Simulation summary

Interstitial Co in monoclinic As2Se3 (space group P21/c) was studied in r2SCAN+rVV10 (remark: a lower state may be missing), where its local magnetic moment on the Co atom in charge state -2, within its PAW sphere equals 0.75 Bohr magnetons.